DFT results

Within B3LYP-D4/C-PCM, the intermediate in the aqueous cleavage of the Si-C bond of Si(OH)3-C2H5 (a cluster model of a low-k film, as made or after a plasma) by HF (3 further explicit waters, etchant at 1 mol/L, associative path; at this point: adduct) is found to have a silicon–carbon separation along the bond to the leaving group of 1.884 Å, a new Si–F bond length of 1.787 Å and an entering group–reaction centre–leaving group bond angle of 91 degrees. gaseous SiMe3(OEt) was studied in PBE0-D3(BJ), where its central-atom-to-ligand Si-C distance equals 1.870 Å, its central-atom-to-ligand Si-O distance equals 1.655 Å, its IAO charge on the central Si equals 1.39 e and its QTAIM charge on the central Si equals 2.97 e. Within B3LYP-D4/C-PCM, the intermediate in the aqueous cleavage of the Si-C bond of Si(OH)3-C≡CH (a cluster model of a low-k film, as made or after a plasma) by OH⁻ (3 further explicit waters, etchant at 1 mol/L, associative path; at this point: adduct) is found to have a silicon–carbon separation along the bond to the leaving group of 1.948 Å. gaseous SiMe3(dmae) (dmae: 2-dimethylaminoethoxo) was studied in PBE0-D3(BJ), where its central-atom-to-ligand Si-C distance equals 1.870 Å, its central-atom-to-ligand Si-O distance equals 1.656 Å, its central-atom-to-ligand Si-N distance equals 3.460 Å, its IAO charge on the central Si equals 1.39 e and its QTAIM charge on the central Si equals 2.97 e. the second transition state in the aqueous cleavage of the Si-C bond of Si(OH)3-CH2Si(OH)3 (a cluster model of SiC or SiCO) by OH⁻ (3 further explicit waters, etchant at 1 mol/L, associative path; at this point: Si-C breaks and H transfer) was studied in B3LYP-D4/C-PCM, where its silicon–carbon separation along the bond to the leaving group equals 2.793 Å and its magnitude of the unstable-mode frequency equals 217 cm^-1. Within ωB97X-D3(BJ), the transition state of the gas-phase reaction MoOF4 + Si(CH3)(OSiH3)3 → Mo(OSi(OSiH3)3)(CH3)F4 (singlet path; second reactant: a molecular model of a methyl; surface modeled: a low-k organosilicate) is found to have a r(Si–C) for the bond being broken of 2.20 Å, a bond order (Mayer) of the Si–C bond undergoing cleavage of 0.41, a r(Mo–C) for the bond being formed of 2.28 Å, a Mo–C Mayer bond order (forming bond) of 0.79, a r(Si–O) for the bond being formed of 1.98 Å and a Si–O Mayer bond order (forming bond) of 0.46. Within ωB97X-D3(BJ), gaseous SiMe2(NEtMe) (name: (ethylmethylamido)dimethylsilicon) is found to have a r(Si-C) (center to ligand) of 1.885 Å, a Si–N interatomic distance of 1.732 Å, an angle between two Si–C bonds of 109 degrees and a C–Si–N angle of 109 degrees. gaseous SiMe2(OSiH3) (name: dimethyl(siloxo)silicon) was studied in ωB97X-D3(BJ), where its r(Si-C) (center to ligand) equals 1.871 Å, its r(Si-O) (center to ligand) equals 1.655 Å, its C-Si-C angle (at the central atom) equals 111 degrees, its smallest C-Si-O angle (at the central atom) equals 107 degrees and its largest C-Si-O angle (at the central atom) equals 109 degrees.